Simulation summary

Within PBEsol ΔSCF on r2SCAN+rVV10 geometries, a C atom (in a molecule with no bond to the surface; bonded to H, C and N; 0.2 Å above the adsorbate-free surface's top heavy atom) of intact adsorbed imidazole on α-cristobalite SiO2(101) with OSiMe3 and OH coverages of 2.4 and 2.4 nm⁻² (coverage 0.61 per nm²) (remark: its lab check passed, but had no case like this; one of several forms of this termination) is found to have a core-level C 1s binding energy (from the vacuum level of the adsorbate-free surface, calibrated to one measured line) of 290.44 eV.

Within r2SCAN ΔSCF on r2SCAN+rVV10 geometries, a C atom (in C6H14O2Ti; bonded to H, O and 2 C; C-O 1.45 Å, C-C 1.52 Å) of the adsorbed product of the step O-H* + O-Ti(OiPr)3* → (O)2Ti(OiPr)2* + iPrOH (earlier: Ti(OiPr)4 binds at O-H and loses OiPr as iPrOH) on hydroxylated monoclinic HfO2(-111) surface (2.3 terminal OH/nm², 2.3 bridging OH/nm²) (coverage 0.76 per nm²) (remark: its lab check passed, but had no case like this; the product may have lower forms) is found to have a core-level C 1s binding energy (from the vacuum level of the adsorbate-free surface, calibrated to one measured line) of 290.85 eV.

Within PBEsol ΔSCF on r2SCAN+rVV10 geometries, a C atom (bonded to 3 H and C; 2.8 Å above the adsorbate-free surface's top heavy atom) of intact adsorbed ZnEt2 on clean W(110) (coverage 0.88 per nm²) (remark: its lab check passed, but had no case like this; at best metastable, as a reacted form is lower) is found to have a core-level C 1s binding energy (from the Fermi level, calibrated to one measured line) of 284.38 eV.

Within RPBE ΔSCF on r2SCAN+rVV10 geometries, a C atom (in C6H16NSi; bonded to H, N and 2 C; one of 2 alike) of reacted SiH3(NiPr2) (split into C6H16NSi (on Cu) and H (on Cu)) on clean Cu(100) (coverage 0.99 per nm²) (remark: its lab check passed, but had no case like this; other products may be lower; the hole is probably overscreened in this small cell) is found to have a core-level C 1s binding energy (from the Fermi level, calibrated to one measured line) of 285.59 eV.

A C atom (in C3H7Si; bonded to 3 H and Si) of reacted SiMe3Cl (split into C3H7Si (on Ti), 2 × H (on Ti) and Cl (on Ti)) on clean Ti(0001) (coverage 0.84 per nm²) was studied in r2SCAN ΔSCF on r2SCAN+rVV10 geometries (remark: its lab check passed, but had no case like this; other products may be lower), where its core-level C 1s binding energy (from the Fermi level, calibrated to one measured line) equals 284.42 eV.

A C atom (bonded to 5 Ti at 2.00 to 2.11 Å; 2.0 Å from the defect's centre; 2.2 Å into the electrode from the electrode's other outer plane) at a Ti vacancy (4.1 Å into the electrode from the electrode's outer plane) in a stack of Ti3AlC(001)/m-HfO2(001)/Ti3AlC(001) MIM structure was studied in LAK ΔSCF on r2SCAN geometries (remark: atoms' shifts narrowly missed their lab check; one small model of the interface; the stack's own moments are left out), where its core-level C 1s binding energy (from the Fermi level, calibrated to one measured line) equals 281.55 eV and its core-level C 1s binding-energy shift (relative to the mean line inside the electrode without the defect) equals -0.45 eV.

Within PBEsol ΔSCF on r2SCAN+rVV10 geometries, a C atom (bonded to O and W, and to N of the surface; C-O 1.33 Å, C-W 2.22 Å, C-surface N 1.35 Å) of intact adsorbed W(CO)6 on clean AlN(10-10) surface (coverage 1.08 per nm²) (remark: its lab check passed, but had no case like this; at best metastable, as a reacted form is lower; a bond of the surface opens; less sure, as electrons probably drifted into a level that the hole pulls down) is found to have a core-level C 1s binding energy (from the vacuum level of the adsorbate-free surface, calibrated to one measured line) of 290.97 eV.

A C atom (bonded to 3 H and C, and to Ru of the surface) of intact adsorbed Mo(NtBu)2(NMe2)2 on (2×2)-O_hcp/Ru(0001) at θ_O = 0.25 (coverage 0.57 per nm²) was studied in PBEsol ΔSCF on r2SCAN+rVV10 geometries (remark: its lab check passed, but had no case like this), where its core-level C 1s binding energy (from the Fermi level, calibrated to one measured line) equals 284.26 eV.

Within RPBE ΔSCF on r2SCAN+rVV10 geometries, a C atom (bonded to 3 H and C; 2.7 Å above the adsorbate-free surface's top heavy atom) of intact adsorbed W(NtBu)2(NMe2)2 on bare (001) surface of C54-TiSi2 (coverage 0.64 per nm²) (remark: its lab check passed, but had no case like this; the thin slab distorts; the surface is metastable, as it has a lower form; partly dissociated, with a bond stretched by over 18%; a bond of the surface opens) is found to have a core-level C 1s binding energy (from the Fermi level, calibrated to one measured line) of 284.92 eV.

Within HSE06 ΔSCF on r2SCAN+rVV10 geometries, a C atom (in C2H5Zn; bonded to 3 H and C) of the adsorbed product of the step ZnEt2 → ZnEt* + Et* on pristine wurtzite ZnO(10-10) (coverage 0.75 per nm²) (remark: its lab check passed, but had no case like this; the product may have lower forms) is found to have a core-level C 1s binding energy (from the vacuum level of the adsorbate-free surface, calibrated to one measured line) of 290.08 eV.

Within r2SCAN ΔSCF on r2SCAN+rVV10 geometries, a C atom (in C16H41HfN4; bonded to 2 H, N and C; C-N 1.46 Å, C-C 1.53 Å; one of 7 alike) of reacted Hf(NEt2)4 (turned into C16H41HfN4 (with H from the slab, on O)) on amorphous Al2O3 with 7.2 OH per nm² (coverage 0.45 per nm²) (remark: its lab check passed, but had no case like this; one small patch, and a learned potential made the glass; the surface is metastable, as it has a lower form; other products may be lower) is found to have a core-level C 1s binding energy (from the vacuum level of the adsorbate-free surface, calibrated to one measured line) of 290.35 eV.

Within HSE06 ΔSCF on r2SCAN+rVV10 geometries, a C atom (in C2H6In; bonded to 3 H and In; C-In 2.17 Å) of reacted InMe3 (split into C2H6In (on In and P) and CH3 (on P)) on clean InP(110) surface (coverage 0.68 per nm²) (remark: its lab check passed, but had no case like this; other products may be lower) is found to have a core-level C 1s binding energy (from the vacuum level of the adsorbate-free surface, calibrated to one measured line) of 287.96 eV.

A C atom (in C2H5N; bonded to 2 H and N, and to 2 Ta of the surface) of reacted SiMe2(NMe2)2 (split into C4H12NSi (on Ta), C2H5N (on Ta) and H (on Ta)) on clean Ta(110) (coverage 0.81 per nm²) was studied in RPBE ΔSCF on r2SCAN+rVV10 geometries (remark: its lab check passed, but had no case like this; other products may be lower), where its core-level C 1s binding energy (from the Fermi level, calibrated to one measured line) equals 284.85 eV.

Within PBEsol ΔSCF on r2SCAN+rVV10 geometries, a C atom (in CO; bonded to O, and to Al of the surface; one of 2 alike) of the adsorbed product of the step W(CO)5* → W(CO)4* + CO* (earlier: W(CO)6 dissociates at its bond to CO) on clean Al(111) (coverage 0.91 per nm²) (remark: its lab check passed, but had no case like this; the product may have lower forms) is found to have a core-level C 1s binding energy (from the Fermi level, calibrated to one measured line) of 285.81 eV.

A C atom (in C9H9O3Ru; bonded to 2 H, C and Ru; C-C 1.44 Å, C-Ru 2.21 Å) of the adsorbed product of the step Ru(dmbd)(CO)3 → C9H9O3Ru* + H* (Ru(dmbd)(CO)3 dissociates at a C-H bond of one of the diene's methyls; dmbd = 2,3-dimethylbutadiene) on Pt(111), with a quarter layer of O in fcc hollows (2×2) (coverage 0.94 per nm²) was studied in r2SCAN ΔSCF on r2SCAN+rVV10 geometries (remark: its lab check passed, but had no case like this; the program warned about the relaxation's electronic state; the product may have lower forms), where its core-level C 1s binding energy (from the Fermi level, calibrated to one measured line) equals 283.18 eV.

Within HSE06 ΔSCF on r2SCAN+rVV10 geometries, a C atom (in C2H5Ga; bonded to 3 H and C) of the adsorbed product of the step O-H* + O-GaEt2* → (O)2GaEt* + C2H6 (earlier: GaEt3 binds at O-H and loses Et as C2H6) on hydroxylated rutile SnO2(110) with 4.7 terminal and 4.7 bridging OH per nm² (coverage 0.78 per nm²) (remark: its lab check passed, but had no case like this; the product may have lower forms) is found to have a core-level C 1s binding energy (from the vacuum level of the adsorbate-free surface, calibrated to one measured line) of 289.59 eV.

A C atom (in C3H9Si; bonded to 3 H and Si; one of 3 alike) of the adsorbed product of the step SiMe3(NMe2) → SiMe3* + NMe2* on bare InAs(110) (coverage 0.64 per nm²) was studied in HSE06 ΔSCF on r2SCAN+rVV10 geometries (remark: its lab check passed, but had no case like this; the product may have lower forms), where its core-level C 1s binding energy (from the vacuum level of the adsorbate-free surface, calibrated to one measured line) equals 288.76 eV.

A C atom (bonded to H and 2 C, and to Pd of the surface) of intact adsorbed Ru(EtCp)2 on bare Pd(111) (coverage 0.95 per nm²) was studied in RPBE ΔSCF on r2SCAN+rVV10 geometries (remark: its lab check passed, but had no case like this; partly dissociated, with a bond stretched by over 18%), where its core-level C 1s binding energy (from the Fermi level, calibrated to one measured line) equals 283.88 eV.

A C atom (in C2H3O2; bonded to 3 H and C) of reacted acetic acid (split into C2H3O2 (on Zr) and H (on O)) on surface-hydroxylated m-ZrO2(001) (7.5 OH_br/nm²) (coverage 0.93 per nm²) was studied in r2SCAN ΔSCF on r2SCAN+rVV10 geometries (remark: its lab check passed, but had no case like this; other products may be lower), where its core-level C 1s binding energy (from the vacuum level of the adsorbate-free surface, calibrated to one measured line) equals 290.08 eV.

A C atom (in C2H5; bonded to 2 H and C, and to Ga of the surface) of reacted GaEt3 (split into C4H10Ga (on O) and C2H5 (on Ga)) on bare β-Ga2O3 (010) surface (coverage 0.73 per nm²) was studied in HSE06 ΔSCF on r2SCAN+rVV10 geometries (remark: its lab check passed, but had no case like this; the surface is metastable, as it has a lower form; other products may be lower), where its core-level C 1s binding energy (from the vacuum level of the adsorbate-free surface, calibrated to one measured line) equals 289.39 eV.

A C atom (in C5H16NSi, which has no bond to the surface; bonded to 3 H and Si; one of 3 alike) of reacted SiMe3(NMe2) (turned into C5H16NSi (with H from the slab, with no bond to the surface)) on OH-terminated amorphous Ta2O5 (4.7 OH nm⁻²) (coverage 0.79 per nm²) was studied in HSE06 ΔSCF on r2SCAN+rVV10 geometries (remark: its lab check passed, but had no case like this; one small patch, and a learned potential made the glass; the surface is metastable, as it has a lower form; other products may be lower), where its core-level C 1s binding energy (from the vacuum level of the adsorbate-free surface, calibrated to one measured line) equals 289.83 eV.

Within HSE06 ΔSCF on r2SCAN+rVV10 geometries, a C atom (in C5HF6O2; bonded to H and 2 C) of reacted hexafluoroacetylacetone (enol) (split into C5HF6O2 (on In) and H (on O)) on hydroxylated bixbyite In2O3(111) surface with 3.4 bridging OH groups per nm² (coverage 0.56 per nm²) (remark: its lab check passed, but had no case like this; other products may be lower) is found to have a core-level C 1s binding energy (from the vacuum level of the adsorbate-free surface, calibrated to one measured line) of 289.44 eV.

Within PBEsol ΔSCF on r2SCAN+rVV10 geometries, a C atom (in C2H8NSi; bonded to 3 H and N; one of 2 alike) of reacted SiH3(NMe2) (split into C2H8NSi (on N and Si) and H (on Si)) on bare β-Si3N4 (0001) surface (coverage 0.67 per nm²) (remark: its lab check passed, but had no case like this; the surface is metastable, as it has a lower form; other products may be lower) is found to have a core-level C 1s binding energy (from the vacuum level of the adsorbate-free surface, calibrated to one measured line) of 291.75 eV.

Within RPBE ΔSCF on r2SCAN+rVV10 geometries, a C atom (in C2CoNO3; bonded to O and Co, and to Ir of the surface) of reacted Co(CO)3(NO) (split into C2CoNO3 (on Ir) and CO (on Ir)) on clean Ir(111) (coverage 0.98 per nm²) (remark: its lab check passed, but had no case like this; other products may be lower) is found to have a core-level C 1s binding energy (from the Fermi level, calibrated to one measured line) of 285.46 eV.

A C atom (bonded to 3 H and Al, and to Ta of the surface) of intact adsorbed AlMe2(OiPr) on bare cubic TaN(100), distorted (coverage 0.65 per nm²) was studied in RPBE ΔSCF on r2SCAN+rVV10 geometries (remark: its lab check passed, but had no case like this; the thin slab distorts; the surface is metastable, as it has a lower form; the slab is probably too thin, so it may be 0.4 eV off), where its core-level C 1s binding energy (from the Fermi level, calibrated to one measured line) equals 284.65 eV.

A C atom (in C5H13AlO; bonded to H, O and 2 C) of reacted AlMe2(OiPr) (turned into C5H14AlO2 (with OH from the slab, on Si)) on Si0.5Ge0.5(100), with OH on each dimer's Si and H on its Ge, on alternate sides of the row (coverage 0.82 per nm²) was studied in r2SCAN ΔSCF on r2SCAN+rVV10 geometries (remark: its lab check passed, but had no case like this; one random arrangement of the alloy; other products may be lower; less sure, as electrons probably drifted into a level that the hole pulls down), where its core-level C 1s binding energy (from the vacuum level of the adsorbate-free surface, calibrated to one measured line) equals 291.03 eV.

A C atom (bonded to 2 H, N and C; one of 4 alike) of intact adsorbed Hf(NEtMe)4 on OH-terminated amorphous InGaZnO4 (6.9 OH nm⁻²) (coverage 0.43 per nm²) was studied in HSE06 ΔSCF on r2SCAN+rVV10 geometries (remark: its lab check passed, but had no case like this; one small patch, and a learned potential made the glass; the surface is metastable, as it has a lower form; at best metastable, as a reacted form is lower), where its core-level C 1s binding energy (from the vacuum level of the adsorbate-free surface, calibrated to one measured line) equals 290.30 eV.

Within RPBE ΔSCF on r2SCAN+rVV10 geometries, a C atom (bonded to O and Ru, and to 2 Co of the surface) of intact adsorbed tricarbonyl(1,3-cyclohexadiene)ruthenium on clean Co(0001) (coverage 1.19 per nm²) (remark: its lab check passed, but had no case like this) is found to have a core-level C 1s binding energy (from the Fermi level, calibrated to one measured line) of 285.43 eV.

Within HSE06 ΔSCF on r2SCAN+rVV10 geometries, a C atom (in C2H6Ga; bonded to 3 H and Ga; one of 2 alike) of reacted GaMe3 (split into C2H6Ga (on C) and CH3 (on Si)) on bare 4H-polytype SiC(11-20) (coverage 0.93 per nm²) (remark: its lab check passed, but had no case like this; other products may be lower) is found to have a core-level C 1s binding energy (from the vacuum level of the adsorbate-free surface, calibrated to one measured line) of 289.01 eV and a core-level C 1s binding-energy shift (relative to the substrate's own line) of 1.11 eV.